A15 V<sub>3</sub>Sn, biaxial ε<sub>∥</sub> = -0.5%, (001) plane by r2SCAN meta-GGA -> D(E) averaged from about 0.2 eV below to about 0.2 eV above E<sub>F</sub> 1.400 states/eV per atom, energy difference ΔE with respect to the unstrained lattice 0.780 meV per atom, mean in-plane stress σ<sub>∥</sub> (positive = tensile) -1.480 GPa
Sn<sub>4</sub>CGe<sub>3</sub> [P-4m2] by AM05 -> D(E) averaged from about 0.2 eV below to about 0.2 eV above E<sub>F</sub> 0.164 states/eV per atom
molybdenum silicide (Mo<sub>2</sub>Si) [P4/nmm], same cell size and shape as Ti<sub>2</sub>Si by r2SCAN+SOC -> D(E) averaged from about 0.2 eV below to about 0.2 eV above E<sub>F</sub> 0.685 states/eV per atom
intermetallic V<sub>2</sub>Co [I4/mcm] by HSE03 -> D(E) averaged from about 0.2 eV below to about 0.2 eV above E<sub>F</sub> 0.777 states/eV per atom, VRH shear modulus G 57.75 GPa, modulus of elasticity (Hill average) 160.1 GPa, C<sub>11</sub> 339.8 GPa, C<sub>12</sub> 223.4 GPa, C<sub>13</sub> 142.3 GPa
Cu3CeBi2 [P-3m1] by r2SCAN meta-GGA -> D(E) averaged from about 0.2 eV below to about 0.2 eV above E<sub>F</sub> 0.833 states/eV per atom, spin polarization around the Fermi energy 87.72 %, largest local magnetic moment (spin contribution) 1.092 μB
intermetallic In<sub>2</sub>AgSn<sub>2</sub> [P3m1] by SCAN+rVV10 -> D(E) averaged from about 0.2 eV below to about 0.2 eV above E<sub>F</sub> 0.462 states/eV per atom
intermetallic Cu<sub>2</sub>PdZn<sub>3</sub> [P4/mmm] by rVV10 -> D(E) averaged from about 0.2 eV below to about 0.2 eV above E<sub>F</sub> 0.299 states/eV per atom
intermetallic Ti<sub>2</sub>AuNiAl<sub>2</sub> [P-6m2] by HISS -> D(E) averaged from about 0.2 eV below to about 0.2 eV above E<sub>F</sub> 0.532 states/eV per atom
CuScSn [P63mc] by MS2 -> D(E) averaged from about 0.2 eV below to about 0.2 eV above E<sub>F</sub> 0.186 states/eV per atom
hafnium selenide (HfSe) [P6<sub>3</sub>/mmc], same cell size and shape as TiSe by r2SCAN meta-GGA -> D(E) averaged from about 0.2 eV below to about 0.2 eV above E<sub>F</sub> 0.378 states/eV per atom, average v<sub>F</sub> 4.420 10⁵ m/s
magnesium lutetium iridium oxide (MgLu<sub>2</sub>IrO<sub>6</sub>) [R-3] by r2SCAN meta-GGA -> D(E) averaged from about 0.2 eV below to about 0.2 eV above E<sub>F</sub> 0.444 states/eV per atom, spin polarization around the Fermi energy -91.64 %, largest local magnetic moment (spin contribution) 0.517 μB
HfW<sub>3</sub>C<sub>2</sub>As<sub>2</sub> [P3m1], same cell size and shape as HfTa<sub>3</sub>C<sub>2</sub>As<sub>2</sub> by r2SCAN+rVV10 -> D(E) averaged from about 0.2 eV below to about 0.2 eV above E<sub>F</sub> 0.466 states/eV per atom